Calculated properties

With MACE-MPA-0 (machine-learned potential), we obtain for AlMo2Ni3 [P4/mmm, tetragonal] an atomic volume of 12.7 Å^3/atom. Calculations on Co3Sn4 [R-3m] with SevenNet-l3i5 (machine-learned potential) yield a lowest optical phonon frequency at Γ (imaginary shown as negative) of -34.61 cm⁻¹.